First-principles data

crystal  system  theory  remark  result
(101)-oriented α-cristobalite SiO2 with surface concentrations of 2.4 × 10¹⁴ OSi(CH3)3/cm² and 2.4 × 10¹⁴ OH/cm²  F atom (bonded to Hf; one of 4 alike) of intact adsorbed HfF4, θ = 0.61 nm⁻²  r2SCAN ΔSCF on r2SCAN+rVV10 geometries  its lab check passed, but had no case like this; one of several forms of this termination  F 1s BE (vs. E_vac of the adsorbate-free surface, one-point calibration to experiment) 690.17 eV
2×1-reconstructed Si(100) slab with both atoms of every dimer singly H-terminated  F atom (in F4S, which has no bond to the surface; bonded to S; F-S 1.56 Å; one of 2 alike) of reacted SF6 (split into F4S (with no bond to the surface) and 2 × F (on Si)), θ = 0.85 nm⁻²  r2SCAN ΔSCF on r2SCAN+rVV10 geometries  its lab check passed, but had no case like this; other products may be lower; less sure, as electrons probably drifted into a level that the hole pulls down  F 1s BE (vs. E_vac of the adsorbate-free surface, one-point calibration to experiment) 693.22 eV
hydroxyl-covered monoclinic ZrO2(-111) with a bridging OH density of 4.5 × 10¹⁴ cm⁻²  F atom (in C2F3O2; bonded to C; one of 2 alike) of reacted CF3COOH (split into C2F3O2 (on Zr) and H (on O)), θ = 0.75 nm⁻²  r2SCAN ΔSCF on r2SCAN+rVV10 geometries  its lab check passed, but had no case like this; other products may be lower  F 1s BE (vs. E_vac of the adsorbate-free surface, one-point calibration to experiment) 693.53 eV
clean W(110) surface  F atom (in F5W; bonded to W, and to W of the surface; one of 4 alike) of the adsorbed product of the step WF6 → WF5* + F*, θ = 0.88 nm⁻²  PBEsol ΔSCF on r2SCAN+rVV10 geometries  its lab check passed, but had no case like this; the product may have lower forms  E_B(F 1s) (E_F = 0, calibrated to one experimental line) 684.58 eV
hydroxylated monoclinic HfO2 (-111) facet with 2.3 terminal OH and 2.3 μ-OH groups per nm²  F atom (in F5Mo; bonded to Mo, and to Hf of the surface; one of 3 alike) of the adsorbed product of the step O-H* + MoF6 → O-MoF5* + HF, θ = 0.76 nm⁻²  HSE06 ΔSCF on r2SCAN+rVV10 geometries  its lab check passed, but had no case like this; the product may have lower forms  F 1s BE (vs. E_vac of the adsorbate-free surface, one-point calibration to experiment) 689.93 eV
hydroxylated α-Al2O3(0001) surface with 15.3 bridging OH groups per nm²  F atom (bonded to Zr; accepting an H bond from O; one of 3 alike) of intact adsorbed ZrF4, θ = 0.73 nm⁻²  HSE06 ΔSCF on r2SCAN+rVV10 geometries  its lab check passed, but had no case like this  F 1s BE (vs. E_vac of the adsorbate-free surface, one-point calibration to experiment) 688.24 eV
O-covered Ir(111) (0.25 ML, fcc sites, 2×2)  F atom (bonded to Ir of the surface) of intact adsorbed ClF3, θ = 0.98 nm⁻²  r2SCAN ΔSCF on r2SCAN+rVV10 geometries  its lab check passed, but had no case like this; partly dissociated, with a bond stretched by over 18%; at best metastable, as a reacted form is lower  E_B(F 1s) (E_F = 0, calibrated to one experimental line) 682.58 eV
distorted, bare (100) slab of cubic TaN  F atom (bonded to Mo, and to Ta of the surface; one of 4 alike) of intact adsorbed MoF6, θ = 0.65 nm⁻²  RPBE ΔSCF on r2SCAN+rVV10 geometries  its lab check passed, but had no case like this; the thin slab distorts; the surface is metastable, as it has a lower form; the slab is probably too thin, so it may be 0.4 eV off; at best metastable, as a reacted form is lower  E_B(F 1s) (E_F = 0, calibrated to one experimental line) 684.78 eV
Si3N4(0001) (β phase, NH2: 6.0 nm⁻², NH: 6.0 nm⁻²)  F atom (bonded to N of the surface) of reacted ClF3 (split into ClF2 (with no bond to the surface) and F (on N)), θ = 0.67 nm⁻²  PBEsol ΔSCF on r2SCAN+rVV10 geometries  its lab check passed, but had no case like this; other products may be lower; less sure, as electrons probably drifted into a level that the hole pulls down  F 1s BE (vs. E_vac of the adsorbate-free surface, one-point calibration to experiment) 690.60 eV
clean Mo(110) surface  F atom (bonded to 3 Mo of the surface; one of 2 alike) of reacted MoF6 (split into F4Mo (on Mo) and 2 × F (on Mo)), θ = 0.89 nm⁻²  RPBE ΔSCF on r2SCAN+rVV10 geometries  its lab check passed, but had no case like this; other products may be lower  E_B(F 1s) (E_F = 0, calibrated to one experimental line) 684.60 eV
clean CoSi2(111) surface with Si–Co–Si trilayer termination  F atom (in C4F5; bonded to C; one of 5 alike) of reacted hexafluorobutadiene (split into C4F5 (on Co and Si) and F (on Si)), θ = 0.91 nm⁻²  r2SCAN ΔSCF on r2SCAN+rVV10 geometries  its lab check passed, but had no case like this; other products may be lower  E_B(F 1s) (E_F = 0, calibrated to one experimental line) 685.28 eV
clean NiSi(010) (Pnma setting, b the shortest axis)  F atom (bonded to C; one of 2 alike) of intact adsorbed CF2, θ = 0.89 nm⁻²  RPBE ΔSCF on r2SCAN+rVV10 geometries  its lab check passed, but had no case like this; the thin slab distorts; the surface is metastable, as it has a lower form; at best metastable, as a reacted form is lower; a bond of the surface opens  E_B(F 1s) (E_F = 0, calibrated to one experimental line) 685.97 eV
clean Cu(111) surface  F atom (bonded to C; F-C 1.36 Å; one of 4 alike) of intact adsorbed hexafluorobutadiene, θ = 1.14 nm⁻²  RPBE ΔSCF on r2SCAN+rVV10 geometries  its lab check passed, but had no case like this  E_B(F 1s) (E_F = 0, calibrated to one experimental line) 685.83 eV
gaseous hexafluorobutadiene (C4F6)  F atom (bonded to C; F-C 1.31 Å; one of 4 alike), isolated, in vacuum  PBEsol ΔSCF on r2SCAN+rVV10 geometries  -  vacuum-referenced F 1s core-level binding energy calibrated against one experimental peak 694.74 eV; F 1s core-level shift with respect to H-bound F in gaseous HF 0.43 eV
am-InGaZnO4 with a surface OH concentration of 6.9 per nm²  F atom (bonded to Ga of the surface; accepting an H bond from O) of reacted HF (split into F (on Ga) and H (on O)), θ = 0.86 nm⁻²  PBEsol ΔSCF on r2SCAN+rVV10 geometries  its lab check passed, but had no case like this; one small patch, and a learned potential made the glass; the surface is metastable, as it has a lower form; other products may be lower  F 1s BE (vs. E_vac of the adsorbate-free surface, one-point calibration to experiment) 689.20 eV
bare RuAl(110)  F atom (bonded to C; one of 6 alike) of intact adsorbed hexafluorobutadiene, coverage 1.00 per nm²  r2SCAN ΔSCF on r2SCAN+rVV10 geometries  its lab check passed, but had no case like this; at best metastable, as a reacted form is lower  E_B(F 1s) (E_F = 0, calibrated to one experimental line) 685.94 eV
clean Ru(0001) surface  F atom (bonded to Mo, and to Ru of the surface; F-Mo 2.10 Å, F-surface Ru 2.19 Å; one of 2 alike) of intact adsorbed MoF6, θ = 0.99 nm⁻²  r2SCAN ΔSCF on r2SCAN+rVV10 geometries  its lab check passed, but had no case like this; at best metastable, as a reacted form is lower  E_B(F 1s) (E_F = 0, calibrated to one experimental line) 683.23 eV
clean Rh(111) surface  F atom (bonded to 3 Rh of the surface; one of 2 alike) of reacted F2 (split into 2 × F (on Rh)), θ = 1.01 nm⁻²  RPBE ΔSCF on r2SCAN+rVV10 geometries  its lab check passed, but had no case like this; other products may be lower  E_B(F 1s) (E_F = 0, calibrated to one experimental line) 682.74 eV
clean Co(0001) surface  F atom (in F4S; bonded to S, and to Co of the surface) of reacted SF6 (split into F4S (on Co) and 2 × F (on Co)), θ = 1.19 nm⁻²  PBEsol ΔSCF on r2SCAN+rVV10 geometries  its lab check passed, but had no case like this; other products may be lower  E_B(F 1s) (E_F = 0, calibrated to one experimental line) 684.54 eV
SiO2/Si(001) system with nitrogen incorporation  added F atom (bonded to 1 Si at 1.58 Å; 5.1 Å into the amorphous SiO2 from the interface) at a Si dangling bond (backed by three O) with added F (charge 0; 5.6 Å into the amorphous SiO2 from the interface) in a stack  HSE06 ΔSCF  atoms' shifts narrowly missed their lab check; one small model of the interface  B.E. of the F 1s photoelectron line w.r.t. E_v of Si, after calibration to one measured line 686.29 eV
clean (100)-oriented MgO surface  F atom (bonded to Mg of the surface) of reacted CF2 (split into CO (with O from the slab, on Mg) and 2 × F (on Mg)), θ = 0.71 nm⁻²  PBEsol ΔSCF on r2SCAN+rVV10 geometries  its lab check passed, but had no case like this; other products may be lower  F 1s BE (vs. E_vac of the adsorbate-free surface, one-point calibration to experiment) 687.01 eV
a-SiO2/a-InGaZnO4 stack (model 2)  added F atom (bonded to 1 Zn at 1.96 Å and 1 Ga at 2.07 Å with an angle of 107°; 2.2 Å into the amorphous InGaZnO4 from the interface) at an O vacancy with added 2 F (charge 0; 1.5 Å into the amorphous InGaZnO4 from the interface) in a stack  PBEsol ΔSCF on HSE06 geometries  atoms' shifts narrowly missed their lab check; one small model of the interface; includes a wider rearrangement of the stack  F 1s core-electron binding energy (CEBE) relative to E_v of amorphous InGaZnO4, after one-point calibration to experiment 683.17 eV
clean (110)-oriented NiAl surface  F atom (in CF; bonded to C) of reacted CF2 (split into CF (on Al and Ni) and F (on Al)), θ = 1.08 nm⁻²  r2SCAN ΔSCF on r2SCAN+rVV10 geometries  its lab check passed, but had no case like this; other products may be lower  E_B(F 1s) (E_F = 0, calibrated to one experimental line) 684.82 eV